| compound | space group | system | method | remark | result |
|---|---|---|---|---|---|
| tetragonal LaAu2GaSn | P4/nmm, No. 129 | - | optB88-vdW | - | electronic density of states near the Fermi level (within about 0.2 eV) 0.401 states/eV per atom |
| tetragonal SrPt2CuGa(100) | I-4m2, No. 119 | 8.3 Å film | HISS | - | calculated bandgap energy 0.00 eV |
| tetragonal KLi2SbSe4 | I-42m, No. 121 | bismuth replacing selenium, 1 in 16 | DFT (LDA) | doubtful: it includes the strain energy of another functional's geometry | energy of substitution 1.43 eV |
| CrB-type ScGa | - | - | DFT (r2SCAN) | - | electronic density of states near the Fermi level (within about 0.2 eV) 0.769 states/eV per atom; average vF 3.233 10⁵ m/s |
| monoclinic Ca3Mg4Ge4 | C2/m, No. 12 | neutral magnesium vacancy, 33-atom cell | DFT (r2SCAN) | - | average outward breathing displacement of the defect's nearest neighbours -0.023 Å; maximum host-atom displacement Δr_max 0.482 Å |
| orthorhombic Ti3Pt2NiSi3 | Imm2, No. 44 | - | hybrid DFT (HSE06) | - | electron effective mass 1.19 mₑ |
| Hg3ZnSeTe3 | R3m | Bi substituting for Te (next to 4 Hg), 1 in 12 | DFT (r2SCAN) | - | lattice constant a 4.484 Å; c-axis lattice parameter 44.59 Å; ⟨dNN⟩ (dopant site, 4-fold coordination) 2.809 Å; change in cell volume per atom 0.169 % |
| hexagonal CsSnBi(11-20) | P63mc, No. 186 | 9.2 Å film | HSEsol | - | calculated smallest direct gap 0.812 eV |
| tetragonal KAuSe2 | P4/mbm, No. 127 | - | hybrid DFT (HSE06) | - | calculated largest eigenvalue gap in the neighborhood of the Fermi level 1.659 eV; calculated energy gap between occupied and unoccupied states 1.659 eV |
| orthorhombic In3Al2PAs4(100) | Imm2, No. 44 | 4.1 Å film | OFR2 | - | IP 5.29 eV |
| monoclinic Ti2TaW2Mo4(100) | C2/m, No. 12 | 19.1 Å film | DFT (r2SCAN) | - | surface energy per unit area 3.20 J/m^2 |
| YPt2B | P3212 | Pd substituting for Pt, 1 in 18 | DFT (PBEsol) | - | calculated energy gap between occupied and unoccupied states 0.000 eV |
| tetragonal YbBi2O4I | P4/mmm, No. 123 | sulfur replacing oxygen, 1 in 16 | DFT (PBEsol) | doubtful: two programs disagree under PBEsol | electronic density of states near the Fermi level (within about 0.4 eV) 1.977 states/eV per atom |
| orthorhombic HfCoSi3(100) | Cmmm, No. 65 | 3.8 Å film | hybrid DFT (HSE06) | - | electronic density of states near the Fermi level (within about 0.2 eV) 0.586 states/eV per atom |
| monoclinic Pb2SeO4F2(001) | C2/c, No. 15 | 8.3 Å film | hybrid DFT (HSE06) | - | calculated smallest direct gap 5.315 eV |
| tetragonal Pt4GaSn | P4/mmm, No. 123 | neutral tin vacancy, 24-atom cell | hybrid DFT (HSE06) | - | electronic density of states near the Fermi level (within about 0.4 eV) 0.316 states/eV per atom |
| triclinic Sb2InSe4Cl | P-1, No. 2 | - | hybrid DFT (HSE06) | - | calculated bandgap energy 1.61 eV |
| CaLaPdAu | F-43m | (110) surface, 7.6 Å film | DFT (PBEsol) | - | E_vac − EF 2.97 eV |
| rhombohedral Al4C3 | - | antimony replacing carbon (5-fold site), 1 in 27 | MACE-MPA-0 (machine-learned potential) | - | energy of substitution 4.85 eV |
| RuAl2 | I4/mmm | Ge substituting for Al, 1 in 32 | DFT (r2SCAN) | - | energy of substitution 1.13 eV |
| tetragonal Sr2Cu | I4/mcm, No. 140 | - | DFT (r2SCAN) | - | electronic density of states near the Fermi level (within about 0.4 eV) 0.776 states/eV per atom |
| monoclinic Sr2Cu2HfSe5 | C2/m, No. 12 | - | r²SCAN+SOC | - | calculated smallest direct gap 0.473 eV |
| tetragonal WNi3Zn2 | P4/mmm, No. 123 | - | MACE-MPA-0 (machine-learned potential) | - | bulk modulus B 173 GPa |
| monoclinic Na2CoF2Cl2 | C2/m, No. 12 | selenium replacing chlorine, 1 in 8 | DFT (PBEsol) | - | lattice constant a 11.91 Å; b-axis lattice constant 3.573 Å; c-axis lattice parameter 6.460 Å; ⟨dNN⟩ (dopant site, 2-fold coordination) 2.370 Å; change in cell volume per atom 0.536 % |